Task: estimate the GGA-PBEsol result for a (001) thin film of TiNiCu$_2$ (t$_{film}$ ≈ 10 Å, surface ∥ parent {001}_tet).
Answer: lattice parameter along the a axis 3.064 Å, average nearest-neighbour interatomic distance 2.511 Å and vertical distance between the top and bottom atoms 9.268 Å

Q: What does r²SCAN give for substitutional silicon on the carbon site (Si$_{\mathrm{C}}$) in ZrTiCSe in P6$_3$mc (1 out of 8)?
A: The lattice parameter along the a axis is 3.429 Å, the cell length c is 12.13 Å, the average nearest-neighbor distance at the 6-coordinate dopant site is 2.478 Å and the relative change in volume per atom is 3.133 %.

Q: What does r²SCAN give for Sn substituting for Sb in Sr2Pd4P3Sb in P-4m2 (1 in 4)?
A: The lattice parameter along the a axis is 4.334 Å, the cell length c is 10.31 Å, the average nearest-neighbor distance at the 4-coordinate dopant site is 2.635 Å and the relative change in volume per atom is -0.133 %.

Task: estimate the r²SCAN result for substitutional phosphorus on the sulfur site (P$_{\mathrm{S}}$) (next to 4 Cd) in CdZnS$_2$ in Pmm2 (1 out of 12).
Answer: lattice parameter along the a axis 3.924 Å, b lattice parameter 12.14 Å, cell length c 5.619 Å, average nearest-neighbor distance at the 4-coordinate dopant site 2.497 Å and relative change in volume per atom 0.000 %